{"formula": "2H-molybdenum(IV) sulfide", "case": "Oᵢ center", "xc": "DD-RSH-CAM", "remark": "a further charge may be stable; a lower state may be missing; this method missed its lab check", "only stable charge [e]": 0.00}
{"formula": "zinc blende GeSi", "sg": "F4̄3m", "case": "Pb(Ge) center", "xc": "DD-RSH-CAM", "only stable charge [e]": 0.00}
{"formula": "gallium(III) antimonide", "case": "B(Ga) center", "xc": "hybrid DFT (HSE06)", "only stable charge [e]": 0.00}
{"formula": "dicopper oxide", "sg": "Pn3̄m", "case": "Au(Cu) center", "xc": "hybrid DFT (HSE06)", "remark": "a further charge may be stable", "only stable charge [e]": 0.00}
{"formula": "3C-SiC", "sg": "F-43m", "case": "Pb on Si's site", "xc": "DD-RSH-CAM", "only stable charge [e]": 0.00}
{"formula": "cubic strontium titanium oxide", "case": "Zr(Ti) center", "xc": "r²SCAN with HSE06 band edges", "only stable charge [e]": 0.00}
{"formula": "InAl₇N₈", "sg": "Cm", "case": "Er(Al) center, an ordered alloy, on the 2a site with 4 N neighbours at a mean 1.91 Å", "xc": "hybrid DFT (HSE06)", "remark": "a further charge may be stable", "only stable charge [e]": 0.00}
{"formula": "rhombohedral antimony tritelluride", "case": "P(Sb) center", "xc": "DD-RSH-CAM", "remark": "this method missed its lab check", "only stable charge [e]": 0.00}